BaNi₂As₂ [C2/m], +2% biaxial strain in the (001) plane, other dimensions held by PBE → density of states within about 0.2 eV of the Fermi level 0.756 states/eV per atom, energy relative to the unstrained cell 7.067 meV/atom, mean in-plane stress, positive in tension 2.767 GPa
AgCu₂Sn [Fm3̄m], +4.5% biaxial strain in the (111) plane by PBE+D3(BJ) → density of states within about 0.2 eV of the Fermi level 0.250 states/eV per atom
B4N2AsP [P1] by r²SCAN+rVV10 → density of states within about 0.2 eV of the Fermi level 0.120 states/eV per atom
Ti₃Co₂NiSi₃ [Amm2] by r2SCAN → density of states within about 0.2 eV of the Fermi level 0.646 states/eV per atom
Fe₂CoNi [P4/mmm], +1% biaxial strain in the (001) plane by PBEsol → density of states within about 0.2 eV of the Fermi level 1.216 states/eV per atom, spin polarisation near the Fermi level -73.78 %, largest spin moment on one atom 2.790 μB
V2SbTe [P-6m2], on the lattice of Cr2SbTe by LDA → density of states within about 0.2 eV of the Fermi level 1.194 states/eV per atom, mean Fermi velocity 1.762 10⁵ m/s, spin polarisation near the Fermi level 51.21 %, largest spin moment on one atom 1.360 μB
ordered Ta₀.₂₅Nb₀.₇₅As₀.₅P₀.₅ [Pmm2], -3.6% biaxial strain in the (001) plane by r2SCAN (remark: doubtful) → density of states within about 0.2 eV of the Fermi level 0.132 states/eV per atom
CdIn₂GeO₆ [P6̄m2] by SCAN → density of states within about 0.2 eV of the Fermi level 0.083 states/eV per atom
SrCo₂ZrO₆ [P4/mmm], at 9 GPa by PBEsol (remark: doubtful) → density of states within about 0.2 eV of the Fermi level 0.377 states/eV per atom
ordered Hf₀.₅Zr₀.₂₅Ti₀.₂₅Si [Pm] by SCAN → density of states within about 0.2 eV of the Fermi level 0.246 states/eV per atom
PtCoFe₆ [R3̄m] by PBEsol → density of states within about 0.2 eV of the Fermi level 0.660 states/eV per atom, spin polarisation near the Fermi level -37.15 %, largest spin moment on one atom 2.737 μB
hcp Hf [P63/mmc] by optB88-vdW → density of states within about 0.2 eV of the Fermi level 0.820 states/eV per atom, mean Fermi velocity 3.903 10⁵ m/s
ordered Sn₀.₁₂₅Si₀.₈₇₅ [Amm2], on the lattice of GeSi7 by GFN1-xTB (tight binding) → density of states within about 0.2 eV of the Fermi level 0.035 states/eV per atom, shear modulus (Hill average) 37.60 GPa, Young's modulus (Hill average) 99.86 GPa, Poisson's ratio (Hill average) 0.328, longitudinal speed of sound in a polycrystal 7.069 km/s, transverse speed of sound in a polycrystal 3.576 km/s
NaHfAl4 [Pm] by PW91 → density of states within about 0.2 eV of the Fermi level 0.494 states/eV per atom
CsCl-type TiRu by PBE → density of states within about 0.2 eV of the Fermi level 0.257 states/eV per atom, mean Fermi velocity 7.055 10⁵ m/s, shear modulus (Hill average) 108.8 GPa, Young's modulus (Hill average) 279.2 GPa, elastic constant C11 415.7 GPa, elastic constant C12 114.0 GPa
Pb₃C₅ [Cm] by PBEsol → density of states within about 0.2 eV of the Fermi level 0.222 states/eV per atom